rev-vdW-DF2 predicts that the (110) surface of TaWCr2 (Fm-3m) (4.3 Å film) has a density of states within about 0.2 eV of the Fermi energy of 1.330 states/eV per atom.
r²SCAN gives Y-site La (LaY) (next to 2 As and 4 Se) in Y4AsSe3 (I4/mmm) (1 in 16) a lattice constant a of 5.793 Å, a lattice parameter c of 11.63 Å, an average distance from the dopant site to its 6 nearest neighbors of 2.974 Å and a relative change in mean atomic volume of 1.254 %.
MACE-MPA-0 (machine-learned potential) predicts that Bi-site Sb (SbBi) in TlCu2BiCl6 (R-3) (1 in 4) (remark: doubtful: it relaxed to a cell whose proportions differ from the given one's by over 8%) has a substitutional energy of 0.61 eV.
HSE gives Al-site Fe (FeAl) in AgAlTe2 (I-42d) (1 in 8) a substitutional energy of 1.39 eV.
mBEEF gives neutral vanadium on the Sc site in ScVO4 (P2/c) (48-atom cell) a net μ_spin per cell of 2 μ_B and a maximum site-projected spin moment of 1.783 μ_B.
rev-vdW-DF2 gives Pt4S5Te3 (Pm) a density of states within about 0.4 eV of the Fermi energy of 0.237 states/eV per atom.
BEEF-vdW gives a neutral N-on-P antisite in GaAl3N3P (Amm2) (64-atom cell, from the pure elements) (remark: doubtful: it includes the strain energy of another functional's geometry) an E_f of -3.13 eV.
DFT-LDA gives the (10-10) surface of Ca4RhAg3 (R-3m) (5.8 Å film) a density of states within about 0.2 eV of the Fermi energy of 0.476 states/eV per atom.
HSE gives a neutral Ir vacancy in CaFeIrP2 (I-4m2) (25-atom cell, from the pure elements) (remark: doubtful: it includes the strain energy of another functional's geometry) an E_f of 1.77 eV.
GGA-PBEsol predicts that the MgNiP (100) surface (P4/nmm) (5.6 Å film) has a calculated VBM–CBM gap of 0.00 eV.
r²SCAN predicts that SnPb3Se2Te2 (Imm2) has a formation energy from the elements of -0.51 eV per atom.
GGA-PBEsol gives Hf5CN4 (C2/m) a bulk modulus B_0 of 275 GPa.
r²SCAN gives SnGe3 (P2/m) a calculated VBM–CBM gap of 0.00 eV.
r²SCAN predicts that Si-site Re (ReSi) in β-cristobalite SiO2 (I-42d) (1 in 16) (remark: doubtful: two programs disagree under PBEsol) has a maximum site-projected spin moment of 0.542 μ_B.
HISS predicts that a nanosheet of Zr2Se3Te has an electron affinity (EA) of 4.98 eV.
r²SCAN+rVV10+SOC predicts that the Hf2Rh6C (111) surface (Fm-3m) (18.3 Å film) (remark: doubtful: it includes the strain energy of another functional's geometry) has a surface energy of 2.81 J m⁻².
HSE predicts that Ba4As (Pm-3m) has a VRH Poisson's ratio of 0.248.
HSEsol gives Te-site Bi (BiTe) in a sheet of TeSe2 (1 in 12) (remark: doubtful: the cells may differ in a second way, such as a distortion that only some of them made, so their differences needn't come from the stated change) a calculated largest eigenvalue gap in the neighborhood of the Fermi level of 1.515 eV and a calculated E_LUMO − E_HOMO of 1.515 eV.
r²SCAN gives a (100) surface slab of BaCaZn (about 14 Å thick (on the ordered crystal's own axes), with Mg for the outermost Ca) a workfunction of 2.69 eV.
OFR2 predicts that Ge-site Ru (RuGe) in Bi2Ge3O9 (P63/m) (1 in 6) (remark: doubtful: it includes the strain energy of another functional's geometry) has a substitutional energy of 3.21 eV.
r²SCAN+D3(BJ)-ATM gives Rb2PdSSe (Cmc21) a V/N of 28.4 Å^3/atom.
GGA-PBEsol gives neutral I on the Na site (INa) in NaIn2GaI4 (P2/m) (32-atom cell) a calculated E_LUMO − E_HOMO of 0.000 eV.
HSE predicts that the BiSO3F (100) surface (P21/m) (9.1 Å film) has an ionisation energy of 7.59 eV.
r²SCAN gives TiGa6AlAs8 (P1) (middle pair) a calculated E_LUMO − E_HOMO of 0.139 eV.